Calculations on a single In adatom on Au(100) with r2SCAN+rVV10 yield a d(ad–Au), shortest, most stable site of 2.78 Å, a vertical adatom height in the most favourable adsorption site, referenced to the clean surface's outermost atom of 1.80 Å, a q$_{Bader}$ at the most stable adsorption site of 0.61 e and an adatom spin moment magnitude (Hirshfeld) at the preferred adsorption site of 0.00 μ_B.